With transition-state theory on rev-vdW-DF2//r2SCAN+rVV10, we obtain for bis(acetylacetonato)dicarbonylruthenium adsorbed on a full inhibitor layer of aniline (bound by aniline → C6H6N* + ½ H2; 4.5 per nm²) on pristine TiN(100) (at a gas pressure of 10 Pa, in a 1.78 nm² simulation cell) (remark: not checked against measurements; with estimated vibrations) a log10 θeq of the intact molecule at 250 °C, neglecting reactions of -10.6.

With rev-vdW-DF2//r2SCAN+rVV10, we obtain for the reaction Hf(NMe2)4 → Hf(NMe2)3* + NMe2* (Hf(NMe2)4 = tetrakis(dimethylamido)hafnium) at a full inhibitor layer of butanethiol (bound by BuSH → C4H9S* + ½ H2; 5.9 per nm²), less one molecule per cell, on Cu(100) (clean surface) (1.01 nm² supercell) (remark: not checked against measurements; a surface atom is drawn up, over an unknown barrier; from a constrained structure, not a true saddle; its electronic state is in doubt; the reference layer relaxed to a lower form) an apparent barrier (transition state vs. separated reactants) of 3.56 eV and an activation barrier from the adsorbed state of 4.18 eV.

Calculations on the reaction O-H* + HfCp(OMe)3 → O-Hf(C5H5)(OMe)2* + MeOH (HfCp(OMe)3 = (cyclopentadienyl)trimethoxohafnium) at a full inhibitor layer of aniline (bound by aniline + OH* → C6H6N* + H2O; 4.2 per nm²), less one molecule per cell, on a-HfO2 (6.7 OH/nm²) (at a gas pressure of 10 Pa, in a 1.19 nm² simulation cell) with transition-state theory on r2SCAN+rVV10 (remark: not checked against measurements; from a constrained structure, not a true saddle; one patch of a glass that a learned potential made; the top may be a constrained point on the way into the layer; with estimated vibrations) yield a log10 of the net rate per site in s⁻¹ at 150 °C, for this reaction in the absence of competing ones of 0.6, a log10 of the net rate per site in s⁻¹ at 250 °C, for this reaction in the absence of competing ones of 0.0 and a log10 of the net rate per site in s⁻¹ at 350 °C, for this reaction in the absence of competing ones of -1.5.

Calculations on the reaction Ru(tmm)(CO)3 → Ru(tmm)(CO)2* + CO* (Ru(tmm)(CO)3 = tricarbonyl(trimethylenemethane)ruthenium) at a full inhibitor layer of butyl(dimethylamino)dimethylsilane (bound by SiMe2(nBu)(NMe2) → SiC8H20N* + ½ H2; 1.9 per nm²) on bare Ru(0001) (1.57 nm² cell) with r2SCAN+rVV10 (remark: not checked against measurements; the inhibitors move aside, over an unknown barrier) yield an E(adsorbed products) − E(separated reactants) of -3.53 eV.